DFT results

| crystal | system | method | remark | result |
|---|---|---|---|---|
| 180° domain wall on (010) in polar orthorhombic (Pca21) HfO2 | with the tetragonal pattern reversed and the polar layers in register, which is locally Pbca, strained across the polar axis by +3% along a and 0% along b | HSE06 on r2SCAN+rVV10 geometries | not checked against measurements | wall energy 42.7 mJ/m²; barrier for the whole wall to move one step, with oxygen staying in its cation tetrahedron 654.0 mJ/m² |
| 180° domain wall on (100) in polar orthorhombic (Pca21) Hf0.5Zr0.5O2 | with the tetragonal pattern kept and the polar layers in register, cations ordered in planes that alternate along a | HSE06 on r2SCAN+rVV10 geometries | not checked against measurements | wall energy 192.6 mJ/m²; barrier for the whole wall to move one step, with oxygen staying in its cation tetrahedron 115.9 mJ/m² |
| the 180° domain wall on (100) in tetragonal KNbO3 | at -3% biaxial strain across the polar axis | DFT-PBEsol | not checked against measurements | wall energy 43.8 mJ/m²; ΔP between the adjacent domains 129.2 μC cm⁻² |
| 180° DW on (100) in tetragonal PbTiO3 | with a and b clamped to SrTiO3 | DFT-PBEsol | not checked against measurements | wall energy 158.7 mJ/m²; Peierls energy barrier for one-step translation of the whole domain wall 79.1 mJ/m²; ΔP between the adjacent domains 179.2 μC cm⁻² |
| 180° domain wall parallel to (31-40) in BeO (wurtzite, P6_3mc) | an IDB* with a kink every 3½ cells, whose step moves those kinks, at -2% biaxial strain across the polar axis | DFT (r2SCAN) | not checked against measurements | wall energy 258.3 mJ/m²; Peierls energy barrier for one-step translation of the whole domain wall 160.2 mJ/m²; ΔP between the adjacent domains 260.1 μC cm⁻² |
| head-to-tail 90° domain boundary parallel to (011) in orthorhombic ZrO2 (space group Pca21) | a twin that exchanges b and c, by the operation (-a,c,b) | r2SCAN+rVV10 | not checked against measurements | wall energy 542 mJ/m²; barrier for the whole wall to move one step, with oxygen staying in its cation tetrahedron 99.7 mJ/m²; critical field for rigid domain-wall motion at 0 K with oxygen remaining in its cation tetrahedron 6.9 MV/cm; polarization jump across the domain wall, O kept within its cation tetrahedron 76.1 μC cm⁻²; dilation across the domain wall 7 pm |
| 180° domain wall parallel to (21-30) in Al0.833Sc0.167N (wurtzite, P6_3mc) | an IDB* with a kink every 2½ cells, whose step moves those kinks, one random arrangement of 216 sites | PBEsol on r2SCAN+rVV10 geometries | not checked against measurements | wall energy 226 mJ/m² |
| 180° domain wall parallel to (11-20) in Al0.917Lu0.083N (wurtzite, P6_3mc) | the armchair inversion boundary, one random arrangement of 240 sites | r2SCAN on r2SCAN+rVV10 geometries | not checked against measurements | wall energy 247 mJ/m²; average domain wall migration barrier per unit area for a one-step advance of a flat wall 279 mJ/m² |
| 180° domain wall parallel to (11-20) in AlP (wurtzite, P6_3mc) | the armchair inversion boundary | DFT (r2SCAN) | not checked against measurements | wall energy 237.2 mJ/m²; Peierls energy barrier for one-step translation of the whole domain wall 251.9 mJ/m²; ΔP between the adjacent domains 183.9 μC cm⁻² |
| the 180° domain wall on (31-40) in wurtzite ZnS | an IDB* with a kink every 3½ cells, whose step moves those kinks, at +4% biaxial strain across the polar axis | HSE06 on r2SCAN+rVV10 geometries | not checked against measurements | wall energy 107.4 mJ/m²; Peierls energy barrier for one-step translation of the whole domain wall 49.6 mJ/m² |
| 180° domain wall parallel to (31-40) in ZnO (wurtzite, P6_3mc) | an IDB* with a kink every 3½ cells, whose step moves those kinks, at -2% biaxial strain across the polar axis | DFT (r2SCAN) | not checked against measurements | wall energy 211.1 mJ/m²; Peierls energy barrier for one-step translation of the whole domain wall 83.9 mJ/m²; ΔP between the adjacent domains 186.8 μC cm⁻² |
| the 180° domain wall on (100) in tetragonal PbTi0.667Zr0.333O3 | one random arrangement of 180 sites | r2SCAN+rVV10 | not checked against measurements; the walls aren't all flat | wall energy 150 mJ/m² |